Calculated properties

1. AsSeBr [P2_1/m]: rVV10 volume 27.2 Å³/atom
2. SnY3C [Pm-3m]: DFT (PBEsol) phonon-limited resistivity at 300 K 28.1 μΩ cm
3. TiRuCN [Pmm2]: TM volume 9.8 Å³/atom
4. Mg2Cd3S4Se [R3m]: DFT (PBEsol) energy of formation -0.92 eV/atom